| crystal | space group | system | functional | remark | result | expt. |
|---|---|---|---|---|---|---|
| ordered Zr<sub>0.5</sub>Ti<sub>0.5</sub>N | R-3m | - | r2SCAN meta-GGA | - | elongation of the crystal's equilibrium form 1; degree of flatness of the equilibrium particle shape 1; area fraction of the dominant facet family in the Wulff shape 100 %; mean surface energy of the equilibrium morphology 1.498 J/m^2; E<sub>f</sub> of a 5 nm nanoparticle -1.738 eV/atom; Wulff crystal sphericity 0.81 | - |
| Pt<sub>5</sub>Co<sub>3</sub> | Cmmm | hydrogen interstitial defect | r2SCAN meta-GGA | - | E<sub>b</sub> of one added H atom -0.36 eV; partial atomic volume of a single added H atom 2.5 Å³; change in total cell magnetisation on addition of one hydrogen atom -0.34 μ_B; loss of net moment upon insertion of a single hydrogen atom 0.34 μ_B | - |
| SnHgNa<sub>2</sub>Te<sub>4</sub> | I-4 | - | r²SCAN+rVV10 | - | mean atomic volume 37.3 Å³/atom | - |
| 3R-ScAgO<sub>2</sub> | - | - | HSE06 hybrid DFT | without LO-TO splitting | highest optical phonon frequency at Γ 643 cm⁻¹ | - |
| brookite (TiO<sub>2</sub>) | - | zinc interstitial defect | r²SCAN, against HSE06's band edges | - | deepest defect level measured from the nearest band edge 0.25 eV | - |
| Bi<sub>2</sub>La<sub>4</sub>O<sub>9</sub> | P1 | - | G0W0 with spin-orbit coupling | - | computed bandgap 4.02 eV | - |
| BiAsSe<sub>3</sub> | Pnma | - | HSE06 hybrid DFT | - | computed smallest direct gap 0.96 eV; computed energy gap including spin-orbit interaction 0.77 eV | - |
| TaAlCaO<sub>5</sub> | C2/c | - | r²SCAN+U, scaled to measurement | - | r²SCAN+U emission energy E<sub>em</sub> of Mn²⁺ 2.04 eV | - |
| GaCuMg | Amm2 | - | r2SCAN meta-GGA | - | bulk modulus K 87 GPa | - |
| ZnIrNb | Pnma | - | r2SCAN meta-GGA | - | bulk modulus K 150 GPa | - |
| rhombohedral Sn<sub>2</sub>K<sub>2</sub>O<sub>3</sub> | R-3m | - | r2SCAN meta-GGA | - | density 4.05 g/cm^3; energy relative to competing phases 5 meV per atom; cohesive energy E<sub>c</sub> 3.98 eV/atom | density 3.98 g/cm³ (rhombohedral) |
| GaMn<sub>3</sub> | I4/mmm | - | r2SCAN meta-GGA | - | ΔE<sub>f</sub> -0.16 eV/atom | - |
| Ni6Al2B | Fm-3m | - | r²SCAN+rVV10 | - | bulk modulus K 210 GPa | - |
| ZrY<sub>3</sub>N<sub>4</sub> | Cmmm | - | r²SCAN+rVV10 | - | ΔE<sub>f</sub> -2.05 eV/atom | - |
| Gd2BiO2 | I4/mmm | - | r2SCAN meta-GGA | - | bulk modulus K 73 GPa | - |
| LaScSe3 | Pnma | - | HSE06+D3 | - | ΔE<sub>f</sub> -2.21 eV/atom | - |